monoclinic Nb6C5 [C2/m], dilute Ti solute on Nb's site
functional: r2SCAN meta-GGA
enthalpy of solution at saturation: -0.28 eV
solute-induced volume change: -1.6 Å³ per solute atom

cubic Sc2Co21B6 [Fm-3m], Al as a dilute alloying solute
functional: r2SCAN meta-GGA
remark: it replaces Sc
enthalpy of solution at saturation: -0.13 eV
solute-induced volume change: -5.5 Å³ per solute atom

hexagonal Ti3Rh2In3 [P-62m], Nb as a dilute alloying solute
functional: r2SCAN meta-GGA
remark: it replaces Ti
enthalpy of solution at saturation: 0.44 eV
solute-induced volume change: 1.9 Å³ per solute atom
impurity moment μ_imp: 0.2 μB

TiCoSi [Pnma], dilute P solute
functional: r2SCAN meta-GGA
remark: it replaces Si
enthalpy of solution at saturation: 0.04 eV
solute-induced volume change: -2.6 Å³ per solute atom

δ-HfN, dilute O dopant on a N site (O_{N})
functional: r2SCAN meta-GGA
enthalpy of solution at saturation: 1.24 eV
solute-induced volume change: 0.7 Å³ per solute atom

θ-TaN, dilute Nb dopant on a Ta site (Nb_{Ta})
functional: r2SCAN meta-GGA
enthalpy of solution at saturation: 0.12 eV
solute-induced volume change: 0.2 Å³ per solute atom

HfB12 [Fm-3m], dilute Cr solute
functional: r2SCAN meta-GGA
remark: it replaces Hf
enthalpy of solution at saturation: 1.39 eV
solute-induced volume change: -1.0 Å³ per solute atom
impurity moment μ_imp: 2.7 μB

Ti2GaC MAX phase [P63/mmc], dilute P solute
functional: r2SCAN meta-GGA
remark: it replaces Ga
enthalpy of solution at saturation: 0.53 eV
solute-induced volume change: -5.1 Å³ per solute atom

NbPd2 [Immm], dilute Cu solute
functional: r2SCAN meta-GGA
remark: it replaces Pd
enthalpy of solution at saturation: 0.01 eV
solute-induced volume change: -2.4 Å³ per solute atom

tetragonal Co4Pt5 [I4/mmm], Sn as a dilute alloying solute
functional: r2SCAN meta-GGA
remark: it replaces Pt
enthalpy of solution at saturation: 0.61 eV
solute-induced volume change: 5.2 Å³ per solute atom

WC-type NbN [P-6m2], dilute Hf solute on Nb's site
functional: r2SCAN meta-GGA
enthalpy of solution at saturation: 0.83 eV
solute-induced volume change: 1.7 Å³ per solute atom

D8m W5Si3, Ga as a dilute alloying solute
functional: r2SCAN meta-GGA
remark: it replaces Si
enthalpy of solution at saturation: 0.27 eV
solute-induced volume change: 2.1 Å³ per solute atom